Calculations on ordered Ta$_{0.5}$Nb$_{0.5}$C (space group P3m1, #156) with PBEsol yield a density of states within about 0.4 eV of the Fermi level of 0.768 states/eV per atom. Measurements on Co (Fm-3m) find a mean surface energy of 1.95 J/m² (solid at melting point). With MACE-MPA-0 (machine-learned potential), we obtain for a (001)-oriented face-centered cubic cobalt metal surface (5.3 Å thin film) a surface energy of 2.6 J/m2. With MACE-MPA-0 (machine-learned potential), we obtain for Ni$_4$FePt$_3$ (space group I4/mmm, #139) an energy of formation of -0.1 eV/atom. With PBE, we obtain for the Cd$_\text{Li}$ defect in Nowotny–Juza lithium zinc nitride (1 in every 16 substituted) a substitution energy of 3.9 eV. With r²SCAN, we obtain for a neutral Cu-on-Al antisite (site 5 of 5) in CuAl7 (space group P2/m) (32-atom cell) a density of states within about 0.4 eV of the Fermi level of 0.352 states/eV per atom. With PBEsol, we obtain for HfTiGeSi$_3$ (space group C2, #5) a lattice constant a of 4.933 Å, a lattice constant b of 8.436 Å, a lattice constant c of 5.029 Å, a density of 6.978 g/cm³, a mean distance to the nearest neighbour of 2.599 Å and a β of the conventional cell of 119.4 °. With PET-OMat-S (machine-learned potential), we obtain for TiMoSi$_2$ (space group P$\bar{6}$m2, #187) a shear modulus (Hill average) of 78.29 GPa, a Young's modulus (Hill average) of 201.8 GPa, an elastic constant C11 of 201.7 GPa, an elastic constant C12 of 123.4 GPa, an elastic constant C13 of 119.9 GPa and an elastic constant C33 of 340.5 GPa. With LDA, we obtain for a (010)-oriented Ga$_3$AsSb$_2$ surface (space group Imm2, #44) (6.4 Å thin film) (remark: doubtful: it includes the strain energy of another functional's geometry) a surface energy of 0.7 J/m2. Calculations on a (10$\bar{1}$0) thin film of boron nitride (approximately 9 Å thick) with BLYP yield a theoretical smallest direct gap of 4.750 eV. Calculations on ordered BaSe$_{0.25}$S$_{1.75}$ (space group P1, #1) with WC yield an energy of formation of -1.6 eV/atom. Calculations on RbYS2 (space group R-3m) with PBE yield an energy of formation of -1.9 eV/atom. With LDA, we obtain for a (010)-oriented NbMoAs$_2$ surface (space group P2$_1$/m, #11) (3.5 Å thin film) a density of states within about 0.2 eV of the Fermi level of 1.303 states/eV per atom. Calculations on the Sb$_\text{Hf}$ defect (site 1 of 2) in Hf$_2$MoSiC$_4$ (space group P3m1, #156) (1 in every 8 substituted) with PBEsol yield a substitution energy of 3.7 eV. Calculations on a (0001)-oriented LuAl$_3$ surface (space group P6$_3$/mmc, #194) (9.2 Å thin film) with r²SCAN+D4 yield a work function of 4.1 eV. With PBEsol, we obtain for a (010)-oriented ordered In$_{0.5}$Al$_{0.5}$P surface (space group Cm, #8) (6.0 Å thin film) a mean distance to the nearest neighbour of 2.393 Å, a distance between the film's outermost nuclei of 4.562 Å and a shortest distance between two atoms of 2.317 Å. Calculations on Ga4Lu3InO12 (space group R3) with PBEsol (remark: doubtful) yield a hole mass (harmonic mean over directions) of 2.860 m_e.